## Cs3NaO8 in C2/m
DFT-PBEsol results
formation enthalpy: -0.82 eV/atom

## Mo2Mn2FeCoGa2 in P-4m2
DFT-r2SCAN results
remark: doubtful: it includes the strain energy of another functional's geometry
formation enthalpy: 0.09 eV/atom

## CoNi2In3 in P4/mmm
WC results
remark: doubtful: it includes the strain energy of another functional's geometry
formation enthalpy: 0.01 eV/atom

## TaPd7 in Fm-3m
DFT-r2SCAN results
formation enthalpy: -0.26 eV/atom

## CdZn7S8 in P3m1
DFT-r2SCAN results
formation enthalpy: -0.94 eV/atom

## TaNb2WTe8 in Imm2
r²SCAN+rVV10 results
remark: doubtful: it includes the strain energy of another functional's geometry
formation enthalpy: -0.36 eV/atom

## Ag2MgSnS4 in Ama2
SevenNet-l3i5 (machine-learned potential) results
formation enthalpy: -0.54 eV/atom

## SnGe3Te4 in Pmmm
PET-MAD-S 1.6 (machine-learned potential) results
formation enthalpy: -0.07 eV/atom

## Sr2IrBiO6 in P-1
MACE-MPA-0 (machine-learned potential) results
remark: not the ground state
formation enthalpy: -1.90 eV/atom

## TmFe2Al6Ge3 in P6/mmm
DFT-PBE results
formation enthalpy: -0.21 eV/atom

## In2Sc3Ga2As7 in I4mm
DFT-PBEsol results
formation enthalpy: -0.55 eV/atom

## Pb2ZnWO6 in Fm-3m
DFT-r2SCAN results
formation enthalpy: -1.79 eV/atom

## SrMg2SnGe in I4mm
DFT-r2SCAN results
formation enthalpy: -0.51 eV/atom

## HfPd8 in I4/mmm
DFT-HSE06 results
remark: doubtful: it includes the strain energy of another functional's geometry
formation enthalpy: -0.56 eV/atom

## NaAu3ZrSe2S2 in Cmm2
DFT-r2SCAN results
formation enthalpy: -0.72 eV/atom

## Sn2Re2Se5Te3 in P3m1
r²SCAN+rVV10 results
remark: doubtful: it includes the strain energy of another functional's geometry
formation enthalpy: 0.00 eV/atom

## CrHfF6 in I4/mmm, spins ferromagnetic
DFT-HSE06 results
remark: doubtful: it includes the strain energy of another functional's geometry
formation enthalpy: -3.57 eV/atom

## C14H4Te12 in P-1
rVV10 results
formation enthalpy: 0.62 eV/atom

## Ba3Al2In4 in C2/m
DFT-r2SCAN results
formation enthalpy: -0.48 eV/atom

## Ti2WAl2 in P4/mbm
vdW-DF2 results
formation enthalpy: -0.20 eV/atom

## Ca3MgSi6 in Pm
DFT-HSE06 results
formation enthalpy: -0.08 eV/atom

## Y2Au3Si in Pmm2
MS-PBEl results
remark: doubtful: it includes the strain energy of another functional's geometry
formation enthalpy: -0.89 eV/atom

## HfSiGe2O8 in P-1, P-1 order with 50% unlike pairs
DFT-HSE06 results
formation enthalpy: -2.41 eV/atom

## Mg3PdGa2Al3 in P-62m
DFT (LDA) results
remark: doubtful: it includes the strain energy of another functional's geometry
formation enthalpy: -0.35 eV/atom